First-principles data

SCAN run on kyanite (Al2SiO5) (P-1) (remark: doubtful: it includes the strain energy of another functional's geometry) finished: formation energy = -3.31 eV per atom; vs expt.: formation enthalpy -2594.3 kJ/mol (kyanite, 298 K)
PET-OMat-S (machine-learned potential) run on Li2GaAlGe2 (Ima2) finished: formation energy = -0.29 eV per atom
MACE-MPA-0 (machine-learned potential) run on RuNbN2 (P3m1) finished: formation energy = -0.26 eV per atom
PBEsol run on CO2 (P3121) finished: formation energy = -0.90 eV per atom
optB88-vdW run on MgZnSe2 (P3m1) finished: formation energy = -1.05 eV per atom
PBEsol run on MnZn2S3 (I-4m2) finished: formation energy = -0.73 eV per atom
PBE+U run on ZnNiF5 (P21/c) finished: formation energy = -2.16 eV per atom
PET-OMAD-S (machine-learned potential) run on Ga3NSb2 (Immm) (remark: doubtful: it includes the strain energy of another functional's geometry) finished: formation energy = 0.09 eV per atom
LDA run on Pb3Zr2HfO9 (Amm2) (remark: doubtful: it includes the strain energy of another functional's geometry) finished: formation energy = -2.78 eV per atom
LDA run on BaTaAsO2 (P4/mmm) (remark: doubtful: it includes the strain energy of another functional's geometry) finished: formation energy = -2.05 eV per atom
SevenNet-0 (machine-learned potential) run on RuAg (P4/mmm) finished: formation energy = 0.60 eV per atom
PW91 run on SiIn (I-4m2) (remark: doubtful: it includes the strain energy of another functional's geometry) finished: formation energy = 0.43 eV per atom
r²SCAN run on SrAl2ZrO6 (P4/mmm) finished: formation energy = -3.28 eV per atom
PBEsol run on Ni2NF (R3m) (remark: doubtful) finished: formation energy = -0.31 eV per atom
PBE run on Zr2Hf3N5 (R-3m) finished: formation energy = -1.76 eV per atom
vdW-DF-cx run on RhCu2 (P-3m1) finished: formation energy = 0.05 eV per atom
MS2 run on SnGeO4 (Pmn21) (remark: doubtful: it includes the strain energy of another functional's geometry) finished: formation energy = -1.82 eV per atom
PBEsol run on Ag2In (P63/mmc) finished: formation energy = -0.02 eV per atom
vdW-DF-cx run on Hf3VO8 (Pmmm) (remark: doubtful: it includes the strain energy of another functional's geometry) finished: formation energy = -3.40 eV per atom
PET-OMat-S (machine-learned potential) run on Ag3Zn3Ga2 (Pmm2) finished: formation energy = -0.02 eV per atom
LDA run on cuprous bromide (P63/mmc) (remark: doubtful: it includes the strain energy of another functional's geometry) finished: formation energy = -0.38 eV per atom; vs expt.: CuBr (F-43m): formation enthalpy -25.3 kcal/mol (298 K)
PBEsol run on molybdenum diarsenide (C2/m), started as C2 finished: formation energy = -0.32 eV per atom
SevenNet-l3i5 (machine-learned potential) run on In8N7As (Cm) finished: formation energy = 0.11 eV per atom
optB86b-vdW run on Na2PbSn (P63/mmc) finished: formation energy = -0.13 eV per atom
PBEsol run on zirconium(IV) chloride (P2/c) (remark: doubtful: it includes the strain energy of another functional's geometry) finished: formation energy = -1.88 eV per atom; vs expt.: formation enthalpy -980.52 kJ/mol (polycrystal, 298.15 K, chlorination calorimetry)
PW91 run on Ni6TaGeSi (P-6) finished: formation energy = -0.26 eV per atom
SevenNet-0+D3(BJ) (machine-learned potential) run on HfZr3S2Se6 (Pm) finished: formation energy = -1.42 eV per atom
PBE run on W2MoO9 (Cmmm) (remark: doubtful: it includes the strain energy of another functional's geometry) finished: formation energy = -2.06 eV per atom
LDA run on HgMnTe2 (P-3m1) (remark: doubtful: it relaxed to a cell whose proportions differ from the given one's by over 8%) finished: formation energy = -0.05 eV per atom
PBE+D3(BJ) run on InGa3S4 (P3m1) finished: formation energy = -0.68 eV per atom
PBE+D4 run on MgHg4Se3Te2 (R3m) (remark: doubtful: it includes the strain energy of another functional's geometry) finished: formation energy = -0.30 eV per atom
PBE run on Mg2CdZnTe4 (P3m1), P3m1 order with 10% unlike pairs (remark: doubtful: it includes the strain energy of another functional's geometry) finished: formation energy = -0.65 eV per atom